HfVS<sub>4</sub> [P2/m, monoclinic], two-dimensional structure, 2 layers; LDA; N(E) within ~0.2 eV of E<sub>F</sub> 0.594 states/eV per atom; spin polarisation near the Fermi level 51.95 %; largest on-site spin moment 0.725 Bohr magnetons
HfSiO4 [F-43m], B substituting for Si, 1 in 4; MS2; total spin magnetic moment of the cell 1 Bohr magnetons; largest on-site spin moment 0.184 Bohr magnetons
MgZnO<sub>2</sub> [R-3m, rhombohedral], neutral F interstitial, 28-atom cell; PBE+D3(BJ); total spin magnetic moment of the cell 1 Bohr magnetons; largest on-site spin moment 0.666 Bohr magnetons
AuCuIn<sub>2</sub>(10-10) surface [P-3m1, trigonal], 7.3 Å film; PBEsol (remark: doubtful); N(E) within ~0.2 eV of E<sub>F</sub> 0.530 states/eV per atom
LaYNb<sub>2</sub>O<sub>8</sub> [P2, monoclinic]; PBEsol; average volume per atom 12.8 Å³ per atom
Y<sub>2</sub>O<sub>3</sub>(0001) surface [R-3c, rhombohedral], 7.6 Å film; PW91; calculated lowest direct bandgap 2.723 eV [measured: bulk Y2O3 (cubic, Ia-3): band gap = 5.6 eV]
HfZrSi<sub>2</sub>O<sub>8</sub> [I-4, tetragonal], P incorporated on the O sublattice (site 1 of 2), 1 in 16; PBE0 (remark: doubtful); calculated largest gap near E<sub>F</sub> 2.504 eV
chalcopyrite MgSiN<sub>2</sub>(110) surface [I-42d, tetragonal], 4.9 Å film; PET-MAD-S 1.6 (machine-learned potential); surface energy per unit area 2.21 J m⁻²